{"compound": "FeGaTeO6", "space_group": "P-31c", "system": "ion: O, by: vacancy, directions: 1", "method": "a learned potential (on structures that it relaxed and DFT didn't)", "E_m(V_O) along the lowest-barrier path (MLIP) [eV]": 2.05}
{"compound": "Ba16NiSc7Mo8O48", "space_group": "Fmmm", "method": "r2SCAN+U", "formation energy from the elements [eV/atom]": -3.04}
{"compound": "Y2AsO", "space_group": "R-3m", "system": "(0001) surface", "method": "r2SCAN+rVV10", "electron work function [eV]": 3.55}
{"compound": "La4ZrN4", "space_group": "P-3m1", "method": "r²SCAN", "mean atomic volume [Å³ per atom]": 18.9}
{"compound": "Pt9Ag17Ge", "space_group": "R3m", "method": "r²SCAN", "rigidity modulus [GPa]": 43, "elastic modulus [GPa]": 118}
{"compound": "orthorhombic W2Mo (001)", "space_group": "Fmmm", "method": "the study of adsorption in the RPA (on RPBE's orbitals and structures)", "ΔE_RPA(top − best non-top site) for CO [eV]": 0.11}
{"compound": "orthorhombic La3GaO6", "space_group": "Cmc21", "system": "gap: HSE06", "method": "the Bethe-Salpeter equation (on r2SCAN's bands, from HSE06's gap)", "energy of the lowest optically active exciton (with E_g from HSE06) [eV]": 5.06}
{"compound": "Sr4SnO6", "space_group": "R-3c", "method": "r²SCAN", "formation energy from the elements [eV/atom]": -2.74}
{"compound": "NiAs-type ScTe", "space_group": "P63/mmc", "method": "the RPA on the volume (on r2SCAN's orbitals)", "volume in the random-phase approximation [Å³ per atom]": 25.39}
{"compound": "Cu8In7GaSe8S8", "space_group": "C2", "method": "r2SCANh", "formation energy from the elements [eV/atom]": -0.65}
{"compound": "triclinic Hf7SiO16", "space_group": "P1", "system": "Fe_{i}", "method": "r2SCAN, against HSE06's band edges", "donor energy level below the bottom of the conduction band [eV]": 1.66, "acceptor energy level E_A measured from the top of the valence band [eV]": 5.16, "depth of the defect's deepest level from the nearer band edge [eV]": 2.69}
{"compound": "tetragonal MoRh6Sn (113)", "space_group": "P4/mmm", "method": "r²SCAN", "surface energy σ [J/m^2]": 2.18}